Task: estimate the r2SCAN meta-GGA result for a (010)-oriented ZnAg$_{2}$Sc surface [Cmcm] (10.2 Å thick film).
Answer: work function 3.48 eV

Task: estimate the HSE06 hybrid DFT result for a (001)-oriented WTa$_{2}$C$_{3}$ surface [I4/mmm] (19.8 Å thick film).
Answer: density of states within about 0.2 eV of the Fermi level 0.298 states/eV per atom

Task: estimate the r2SCAN+rVV10 result for an Ag-on-Cu substitution (Ag$_\text{Cu}$) in Cu$_{2}$LaSb$_{2}$Se$_{2}$O$_{4}$ [Fmmm] (1/6 substitution) (remark: doubtful: the average over energy may be far from the value at the Fermi level itself, and can even change the other way).
Answer: density of states within about 0.4 eV of the Fermi level 0.258 states/eV per atom

Q: What does BEEF-vdW give for a Ge-on-O substitution (Ge$_\text{O}$) in NaCl-type barium oxide (1/27 substitution) (remark: doubtful)?
A: The calculated widest gap near the Fermi level is 0.732 eV.
When undoped BaO (rocksalt, Fm-3m) is measured, the band gap is 4.0 eV.

Q: What does r2SCAN+SOC give for a Sb-on-Ge substitution (Sb$_\text{Ge}$) (9-fold site) in Ni$_{4}$Pd$_{3}$Ge$_{4}$ [Imm2] (1/12 substitution) (remark: doubtful: it includes the strain energy of another functional's geometry)?
A: The substitution energy is 0.64 eV.

Task: estimate the r2SCAN+rVV10 result for a Rh-on-Cr substitution (Rh$_\text{Cr}$) in AlB2-type chromium diboride (1/8 substitution).
Answer: density of states within about 0.4 eV of the Fermi level 0.378 states/eV per atom, spin polarisation near the Fermi level 42.23 %, net spin moment of the cell 14.38 μB and largest spin moment on one atom 2.151 μB

Q: What does r2SCAN meta-GGA give for NbCo2Al3 [P4/mmm]?
A: The density of states within about 0.2 eV of the Fermi level is 0.496 states/eV per atom.

Q: What does DFT (PBEsol) give for a neutral Bi antisite on the Sr site (Bi$_\text{Sr}$) in ZrBi$_{2}$SrO$_{6}$ [R3] (40 atoms per supercell)?
A: The net spin moment of the cell is 1 μB and the largest spin moment on one atom is 0.159 μB.

Q: What does HSE06 hybrid DFT give for the (110) surface of CaLaPdAu [F-43m] (5.1 Å film)?
A: The density of states within about 0.2 eV of the Fermi level is 0.652 states/eV per atom.

Q: What does r2SCAN meta-GGA give for an Au-on-Pt substitution (Au$_\text{Pt}$) (10-fold site) in orthorhombic Pt$_{3}$Si (8.33% Au-doped)?
A: The lattice constant a is 5.753 Å, the lattice constant b is 7.511 Å, the lattice constant c is 5.569 Å, the mean distance from the doped site to its 2 nearest neighbours is 2.490 Å and the change in volume per atom is 1.303 %.

Q: What does r2SCAN meta-GGA give for a (10-11)-oriented AlPt$_{2}$Ba$_{2}$ surface [R-3m] (15.0 Å thick film) (remark: doubtful: the cells may differ in a second way, such as a distortion that only some of them made, so their differences needn't come from the stated change)?
A: The density of states within about 0.2 eV of the Fermi level is 0.602 states/eV per atom.

Task: estimate the WC result for Fe$_{2}$CsSbP [Cmcm] (remark: doubtful: it includes the strain energy of another functional's geometry).
Answer: energy of mixing from CsFe2P2 and CsFe2Sb2 in the I4/mmm structure 81.20 meV/atom

Q: What does HSE06 hybrid DFT give for a neutral Ni vacancy (8-fold site) in YNi4Ga6 [P-6m2] (33-atom cell)?
A: The density of states within about 0.4 eV of the Fermi level is 0.292 states/eV per atom.

Task: estimate the r2SCAN+SOC result for a (110)-oriented Heusler SnPd$_{2}$Hf surface (9.2 Å thick film).
Answer: work function 4.29 eV

Task: estimate the r2SCAN+SOC result for PbZn$_{2}$Y$_{2}$ [P4/mbm] (remark: doubtful: it includes the strain energy of another functional's geometry).
Answer: energy of formation -0.52 eV per atom

Task: estimate the r2SCAN+SOC result for an Ag-on-Pd substitution (Ag$_\text{Pd}$) (site 1 of 4) in SnPd$_{9}$Hf$_{2}$ [P4/mmm] (1/18 substitution).
Answer: substitution energy 1.05 eV